DFT results

| formula | case | method | remark | ¹⁴N isotropic hyperfine coupling constant [MHz] | axial part b of the ¹⁴N hyperfine interaction (A∥ = a_iso + 2b) [MHz] |
|---|---|---|---|---|---|
| beta-trisilicon tetranitride | Zn substituting for Si, charge 0, spin 1, about Cs symmetry, nucleus: N with 2 Si at 1.73 Å and 1 Zn at 1.99 Å, 3.05 Å from the atom with the most spin | r2SCAN on HSE06 geometries | in a test radical the isotropic part was over 25% off the all-electron value | 16.9 | 13.5 |